Q: What does WC give for BaCu2VS4 (I222) (remark: doubtful: it includes the strain energy of another functional's geometry)?
A: The formation energy from the elements is -0.93 eV per atom.

Q: What does HSE06+D3(BJ) give for TiPtS2Se2 (#164)?
A: The formation energy from the elements is -0.97 eV per atom.

Q: What does HSE06 give for CuCdAs (#186)?
A: The formation energy from the elements is -0.11 eV per atom.

Q: What does r²SCAN+rVV10 give for PbGe9 (#119)?
A: The formation energy from the elements is 0.09 eV per atom.

Task: estimate the PBEsol result for ZrVW2N2 (#38).
Answer: formation energy from the elements -0.65 eV per atom

Q: What does HSE06 give for Sr2Al3Sn (#166) (remark: doubtful: it includes the strain energy of another functional's geometry)?
A: The formation energy from the elements is -0.34 eV per atom.

Q: What does MS2 give for Mo2Zn (#164)?
A: The formation energy from the elements is 0.07 eV per atom.

Task: estimate the r²SCAN+D4 result for Cs3K2LiSb2 (#166).
Answer: formation energy from the elements -0.58 eV per atom